Computed values

We ran r²SCAN on NbFeP (space group F-43m) and found that its lowest optical phonon at the zone centre (negative if imaginary) is 292.6 cm⁻¹, its mean lattice thermal conductivity at 300 K is 29.73 W/(m K) and its mean lattice thermal conductivity at 300 K with a single isotope of each element is 30.11 W/(m K). When Ba2Ni3Ga (space group Pmm2) is calculated with r²SCAN, the lowest optical phonon at the zone centre (negative if imaginary) is 63.17 cm⁻¹. When NaAlPH (space group P63mc) (at 5 GPa) is calculated with PBEsol, the lowest optical phonon at the zone centre (negative if imaginary) is 102.5 cm⁻¹, the mean electronic relative permittivity is 6.245, the long-wavelength refractive index (mean over directions) is 2.499 and the birefringence (extraordinary less ordinary index) is -0.368. When LaTiSi$_3$ (space group P6$_3$/mmc, No. 194) is calculated with PET-OMAD-S (machine-learned potential), the lowest optical phonon at the zone centre (negative if imaginary) is 83.38 cm⁻¹. We ran HSE06 on Sc3Au2Zn (space group P4/mmm) and found that its lowest optical phonon at the zone centre (negative if imaginary) is 56.54 cm⁻¹. When NbWSi (space group Pnma, No. 62) (lattice parameters set to HfWSi values) is calculated with r²SCAN, the lowest optical phonon at the zone centre (negative if imaginary) is 87.00 cm⁻¹. We ran r²SCAN on SrZrF6 (space group P312) and found that its lowest optical phonon at the zone centre (negative if imaginary) is 54.03 cm⁻¹, its mean electronic relative permittivity is 2.006, its long-wavelength refractive index (mean over directions) is 1.416 and its birefringence (extraordinary less ordinary index) is 0.027. When InGa$_3$AlSb$_5$ (space group R3m, No. 160) is calculated with PBEsol, the lowest optical phonon at the zone centre (negative if imaginary) is 28.77 cm⁻¹, the mean lattice thermal conductivity at 300 K is 11.85 W/(m K), the lattice thermal conductivity across the c axis at 300 K is 13.48 W/(m K) and the mean lattice thermal conductivity at 300 K with a single isotope of each element is 11.99 W/(m K). When Ga$_2$Al$_2$N$_3$P (space group Cmm2, No. 35) (ε$_{biax}$ = +1.5% in the (001) plane, all other strains zero) is calculated with PBEsol, the lowest optical phonon at the zone centre (negative if imaginary) is 146.2 cm⁻¹. We ran r²SCAN on BaS$_2$ (space group Immm, No. 71) and found that its lowest optical phonon at the zone centre (negative if imaginary) is 97.10 cm⁻¹. When HfSSe (space group C2/m, No. 12) is calculated with rVV10, the lowest optical phonon at the zone centre (negative if imaginary) is 47.88 cm⁻¹. When MnAg$_2$AuS$_4$ (space group I$\bar{4}$2m, No. 121) (ε$_{biax}$ = +1% in the (001) plane, all other strains zero) is calculated with r²SCAN, the lowest optical phonon at the zone centre (negative if imaginary) is -41.79 cm⁻¹. When Hf$_2$InC (space group R3m, No. 160) is calculated with PET-OMAD-S (machine-learned potential), the lowest optical phonon at the zone centre (negative if imaginary) is 72.67 cm⁻¹. We ran rev-vdW-DF2 on HfSe$_2$ (space group R$\bar{3}$m, No. 166) and found that its lowest optical phonon at the zone centre (negative if imaginary) is 90.47 cm⁻¹, its mean lattice thermal conductivity at 300 K is 7.230 W/(m K), its lattice thermal conductivity across the c axis at 300 K is 9.995 W/(m K), its lattice thermal conductivity along the c axis at 300 K is 1.702 W/(m K) and its mean lattice thermal conductivity at 300 K with a single isotope of each element is 7.289 W/(m K). When Al$_2$PAs (space group R3m, No. 160) is calculated with LDA, the lowest optical phonon at the zone centre (negative if imaginary) is 85.97 cm⁻¹. We ran MACE-MPA-0 (machine-learned potential) on pyrite-type GeN2 (space group Pa-3) and found that its lowest optical phonon at the zone centre (negative if imaginary) is 133.8 cm⁻¹. We ran r2SCAN+D3(BJ) on C$_2$H$_6$Zn (space group P2$_1$/c, No. 14) (at a pressure of 1 GPa) and found that its lowest optical phonon at the zone centre (negative if imaginary) is 60.51 cm⁻¹. We ran PBEsol on CdS (space group R3m) and found that its lowest optical phonon at the zone centre (negative if imaginary) is 29.65 cm⁻¹. We ran PBEsol on Pt$_4$Pb (space group I4/m, No. 87) and found that its lowest optical phonon at the zone centre (negative if imaginary) is 73.68 cm⁻¹. When CuZnCl$_3$ (space group Cmc2$_1$, No. 36) is calculated with rVV10, the lowest optical phonon at the zone centre (negative if imaginary) is -46.96 cm⁻¹. We ran HSE06 on Na$_3$Ag$_3$Sb$_2$ (space group R$\bar{3}$m, No. 166) (+2% uniaxial deformation along [0001], cell otherwise fixed) and found that its lowest optical phonon at the zone centre (negative if imaginary) is 40.16 cm⁻¹. We ran rVV10 on NiTe (space group R-3m) and found that its lowest optical phonon at the zone centre (negative if imaginary) is 74.08 cm⁻¹. When chalcopyrite ZnGeAs$_2$ (space group I$\bar{4}$2d, No. 122) ((110) plane strained biaxially by +2.4%) is calculated with r²SCAN, the lowest optical phonon at the zone centre (negative if imaginary) is 76.92 cm⁻¹. We ran PBEsol on HfTiSnO$_6$ (space group P312, No. 149) (at a pressure of 1.5 GPa) and found that its lowest optical phonon at the zone centre (negative if imaginary) is 63.49 cm⁻¹, its mean electronic relative permittivity is 5.612, its long-wavelength refractive index (mean over directions) is 2.369 and its birefringence (extraordinary less ordinary index) is -0.224.